Task: estimate the DFT-r2SCAN result for La2AuSn2 (C2/m).
Answer: fractional change in magnetic moment per fractional change in volume 0.62 and B 68.4 GPa

Q: What does DFT-r2SCAN give for orthorhombic IrCoFeNb (Pmmm)?
A: The fractional change in magnetic moment per fractional change in volume is 2.14 and the B is 211 GPa.

Q: What does DFT-r2SCAN give for orthorhombic Ir3Ce2Si5 (Ibam)?
A: The fractional change in magnetic moment per fractional change in volume is 3.62 and the B is 158 GPa.

Q: What does DFT-r2SCAN give for monoclinic MnZr2Si2 (C2/m)?
A: The fractional change in magnetic moment per fractional change in volume is 1.49 and the B is 133 GPa.

Task: estimate the DFT-r2SCAN result for Ba3Sc2O7 (I4/mmm).
Answer: fractional change in magnetic moment per fractional change in volume 0.26 and B 106 GPa

Task: estimate the DFT-r2SCAN result for Fe3B4 (Immm).
Answer: fractional change in magnetic moment per fractional change in volume 1.40 and B 262 GPa

Q: What does DFT-r2SCAN give for orthorhombic AlFe2Y (Pmma)?
A: The fractional change in magnetic moment per fractional change in volume is 0.79 and the B is 88.8 GPa.

Task: estimate the DFT-r2SCAN result for tetragonal FeMnTi4 (P4/mmm).
Answer: fractional change in magnetic moment per fractional change in volume 2.99 and B 128 GPa

Task: estimate the DFT-r2SCAN result for monoclinic FeLaGeSi (P2_1/m).
Answer: fractional change in magnetic moment per fractional change in volume 2.09 and B 86.8 GPa

Q: What does DFT-r2SCAN give for orthorhombic Cr4AsP3 (Pmm2)?
A: The fractional change in magnetic moment per fractional change in volume is 0.86 and the B is 105 GPa.

Task: estimate the DFT-r2SCAN result for Eu2Pt2In (C2/c).
Answer: fractional change in magnetic moment per fractional change in volume 0.04 and B 76.0 GPa

Task: estimate the DFT-r2SCAN result for VWCrMn (F-43m).
Answer: fractional change in magnetic moment per fractional change in volume 7.90 and B 192 GPa